{"compound": "MgCdGe2P4", "space_group": "I-4, no. 82", "system": "+2.4% biaxial strain in the (001) plane, other dimensions held", "method": "DFT-PBEsol", "mean electron effective mass [electron masses]": 0.10}
{"compound": "palmierite-type Sr3V2O8", "system": "+2.4% uniaxial strain along [0001]", "method": "DFT-PBEsol", "mean electron effective mass [electron masses]": 2.02}
{"compound": "Ta3NbN4", "space_group": "C2, no. 5", "system": "+1.12% shear strain between [010] and [100]", "method": "rev-vdW-DF2", "remark": "doubtful", "mean electron effective mass [electron masses]": 0.54}
{"compound": "Sn2GeSiO8", "space_group": "Pm, no. 6", "system": "-3% biaxial strain in the (001) plane", "method": "DFT-PBEsol", "mean electron effective mass [electron masses]": 0.27}
{"compound": "CsMgI3", "space_group": "P63/mmc", "system": "on the lattice of CsMnI3", "method": "DFT-r2SCAN", "remark": "doubtful", "mean electron effective mass [electron masses]": 0.57}
{"compound": "Cu5Cl3Br2", "space_group": "Immm, no. 71", "method": "GFN1-xTB (tight binding)", "mean electron effective mass [electron masses]": 0.27}
{"compound": "Sn4S5Se3", "space_group": "P3m1", "system": "-0.5% biaxial strain in the (0001) plane", "method": "PBE+D3(BJ)", "remark": "doubtful: the gap is so narrow that the bands may be inverted", "mean electron effective mass [electron masses]": 0.33}
{"compound": "MgS", "space_group": "P63mc, no. 186", "system": "-1.5% biaxial strain in the (0001) plane", "method": "DFT-PBEsol", "mean electron effective mass [electron masses]": 0.25}
{"compound": "alpha-quartz SiO2", "space_group": "P3221", "system": "at 8 GPa", "method": "optB88-vdW", "mean electron effective mass [electron masses]": 0.48, "lab value": "SiO2 (amorphous): electron mass = 0.5 m_e (film, tunnelling effective mass, thermally grown thin oxide, Fowler-Nordheim tunnelling)"}
{"compound": "defect chalcopyrite CdAl2S4", "space_group": "I-4", "method": "DFT-PBE", "mean electron effective mass [electron masses]": 0.26}
{"compound": "MnWO4", "space_group": "P2/c", "system": "+4.5% biaxial strain in the (100) plane, other dimensions held", "method": "DFT-PBEsol", "mean electron effective mass [electron masses]": 1.90}
{"compound": "SnS2", "system": "two-dimensional crystal", "method": "DFT-r2SCAN", "mean electron effective mass [electron masses]": 0.38}
{"compound": "KSrCO3F", "space_group": "P-6m2", "system": "on the lattice of KCaCO3F", "method": "DFT-PBE", "mean electron effective mass [electron masses]": 0.61}
{"compound": "TlGeI3", "space_group": "R3m", "system": "-0.8% uniaxial strain along [0001]", "method": "DFT-PBEsol", "mean electron effective mass [electron masses]": 0.16}
{"compound": "La2PbHfO6", "space_group": "R-3, no. 148", "system": "at 8 GPa", "method": "vdW-DF-cx", "mean electron effective mass [electron masses]": 1.43}
{"compound": "SiCO4", "space_group": "P2, no. 3", "method": "PBEsol+D3(BJ)", "mean electron effective mass [electron masses]": 0.65}
{"compound": "Th2N2Te", "space_group": "I4/mmm", "method": "mBJ", "remark": "doubtful", "mean electron effective mass [electron masses]": 0.75}
{"compound": "In2Ge2O7", "space_group": "Fd-3m", "system": "at 6 GPa", "method": "r2SCAN+D3(BJ)", "mean electron effective mass [electron masses]": 0.24}
{"compound": "YLuSi2O7", "space_group": "C2, no. 5", "method": "DFT-PBEsol", "mean electron effective mass [electron masses]": 0.49}
{"compound": "SiGe5N8", "space_group": "Pm", "method": "DFT (LDA)", "mean electron effective mass [electron masses]": 0.31}
{"compound": "H2Sb2TiO6", "space_group": "P-3m1", "method": "LDA+U", "mean electron effective mass [electron masses]": 0.52}
{"compound": "Cd2ZnF6", "space_group": "Immm, no. 71", "system": "at 3 GPa", "method": "rev-vdW-DF2", "mean electron effective mass [electron masses]": 0.38}
{"compound": "Mg3CdO4", "space_group": "Pm-3m, no. 221", "method": "AM05", "mean electron effective mass [electron masses]": 0.26}
{"compound": "Y3TaO7", "space_group": "Cmcm, no. 63", "system": "+2% biaxial strain in the (001) plane", "method": "DFT-PBE", "remark": "doubtful", "mean electron effective mass [electron masses]": 1.02}
{"compound": "NaAuCl2", "space_group": "P3m1, no. 156", "method": "PBE+D3(BJ)", "remark": "doubtful: the gap is so narrow that the bands may be inverted", "mean electron effective mass [electron masses]": 0.12}
{"compound": "InSc2BN4", "space_group": "I-4m2, no. 119", "method": "DFT-PBE", "mean electron effective mass [electron masses]": 0.60}
{"compound": "HfTiO4", "space_group": "R-3m, no. 166", "system": "on the lattice of HfZrO4", "method": "DFT-PBE", "mean electron effective mass [electron masses]": 1.22}
{"compound": "14H-SiC", "space_group": "P3m1", "system": "-3.6% biaxial strain in the (0001) plane, other dimensions held", "method": "DFT-PBE", "mean electron effective mass [electron masses]": 0.52, "lab value": "unstrained SiC (α, P63mc): electron mass = 0.6 m_e (averaged effective mass)"}
{"compound": "Cd2ZnSeTe2", "space_group": "Imm2, no. 44", "system": "+2% biaxial strain in the (100) plane", "method": "DFT-PBEsol", "remark": "doubtful: the gap is so narrow that the bands may be inverted", "mean electron effective mass [electron masses]": 0.05}
{"compound": "orthorhombic ZnSiN2", "space_group": "Pna21, no. 33", "system": "+1.5% uniaxial strain along [100], other dimensions held", "method": "DFT-PBE", "mean electron effective mass [electron masses]": 0.36}
{"compound": "Ba3AsPO8", "space_group": "R3m, no. 160", "system": "+4.5% uniaxial strain along [0001]", "method": "DFT-PBE", "mean electron effective mass [electron masses]": 0.49}
{"compound": "In3GaSe2S2", "space_group": "P3m1, no. 156", "system": "-1% biaxial strain in the (0001) plane", "method": "PBE+D3(BJ)", "mean electron effective mass [electron masses]": 0.12}